First-principles data

Ti₄Ge₃Si(001) slab in P2₁/m, Ge-terminated, with Ti beneath by r²SCAN → surface formation energy 2.1 J m-2